Be$_2$CdZn$_2$Se$_5$ (R3m, rhombohedral) was studied in r2SCAN+SOC, where its hole mass (harmonic mean over directions) equals 0.464 m_e.

GaAlSe$_2$ (Pnma, orthorhombic) was studied in r2SCAN (remark: without LO-TO splitting), where its highest zone-center phonon equals 419 cm⁻¹.

Within PBEsol, AlB$_2$N$_3$ (P3m1, trigonal) (remark: without LO-TO splitting) is found to have a highest zone-center phonon of 1161 cm⁻¹.

Within LDA, Mg3ZnS2Te2 (R3m) is found to have a hole mass (harmonic mean over directions) of 0.292 m_e.

Within PET-OMat-S (machine-learned potential), WRu$_3$Si$_2$ (P4/mmm, tetragonal) is found to have a shear modulus (Hill average) of 124.7 GPa, a Young's modulus (Hill average) of 323.3 GPa, an elastic constant C11 of 483.9 GPa, an elastic constant C12 of 124.2 GPa, an elastic constant C13 of 186.0 GPa and an elastic constant C33 of 421.3 GPa.

Within PBEsol, YInS$_3$ (Pnma, orthorhombic) (remark: doubtful) is found to have a hole mass (harmonic mean over directions) of 0.573 m_e.

Within MACE-MPA-0 (machine-learned potential), Sr$_3$CaS$_4$ (Cmmm, orthorhombic) is found to have a volume of 26.7 Å³ per atom.

Within PBEsol, HfZrC2 (P4/mmm) is found to have a volume of 12.5 Å³ per atom.

Zr$_3$SnH (Pm$\bar{3}$m, cubic) was studied in MACE-MPA-0 (machine-learned potential) (remark: doubtful: the cell is unstable against strain in DFT), where its bulk modulus equals 133 GPa.

Within EV93, CuCl$_3$ (C2/m, monoclinic) ([001] axis strained by -3.6%, remaining dimensions unchanged) is found to have a largest spin moment on one atom of 0.721 μB.

Within OFR2, Ba2CrVSO5 (I4mm) (on the lattice of Ba2CrNbSO5) is found to have a magnetic moment of 0.30 μB per atom.

Ba$_2$SrNa (P4mm, tetragonal) was studied in PBEsol, where its transverse speed of sound in a polycrystal equals 1.230 km/s and its elastic Debye temperature equals 109.2 K.

Within AM05, SrCuO6I (P312) (remark: doubtful) is found to have an elastic constant C11 of 98.51 GPa, an elastic constant C12 of 165.0 GPa, an elastic constant C13 of 53.63 GPa, an elastic constant C33 of 106.2 GPa and an elastic constant C44 of 17.62 GPa.

Within HISS+SOC, Zr$_2$Cu$_2$Si$_2$AsP (P4mm, tetragonal) is found to have a density of states within about 0.2 eV of the Fermi level of 0.098 states/eV per atom.

Within PBEsol, ZrSiO4 (F-43m) is found to have a lowest optical phonon at the zone centre (negative if imaginary) of 46.34 cm⁻¹.

Within PET-OMAD-S (machine-learned potential), ScW5 (Cmmm) is found to have a lowest optical phonon at the zone centre (negative if imaginary) of 139.0 cm⁻¹.

Ca$_3$Al$_2$O$_6$ (I4/mmm, tetragonal) was studied in r2SCAN, where its lowest optical phonon at the zone centre (negative if imaginary) equals 129.8 cm⁻¹, its mean electronic relative permittivity equals 3.379, its long-wavelength refractive index (mean over directions) equals 1.838 and its birefringence (extraordinary less ordinary index) equals 0.028. In experiments on Ca3Al2O6 (phase not stated), the refractive index is 1.71 (at 589 nm, cubic).

Zr$_2$V$_3$Ir (R$\bar{3}$m, rhombohedral) was studied in r2SCAN, where its volume equals 16.5 Å³ per atom.

PdCu$_2$Ga (P4/mmm, tetragonal) was studied in LDA (remark: doubtful: differences from other cells or methods may come from unequal k-meshes, smearings or other settings), where its lowest optical phonon at the zone centre (negative if imaginary) equals 138.7 cm⁻¹.

Ag2In (Cm) was studied in r2SCAN (remark: without LO-TO splitting), where its highest zone-center phonon equals 161 cm⁻¹.

FrLuSe$_2$ (R$\bar{3}$m, rhombohedral) ((10$\bar{1}$0) in-plane biaxial strain of +0.8%) was studied in r2SCAN, where its static dielectric constant equals 12.5.

Within M06-HF, Li3Sb (Pm-3n) is found to have a calculated band gap of 5.14 eV. Experimentally, Li3Sb (hexagonal, P63/mmc) has a band gap of 1.0 eV (n-type photocathode).

tetragonal RbK2TeF (P4/mmm) was studied in SevenNet-0 (machine-learned potential) (remark: without LO-TO splitting), where its highest zone-center phonon equals 202 cm⁻¹.

Within HSE06, Sc2InN (R-3m) is found to have an elastic Debye temperature of 486.9 K.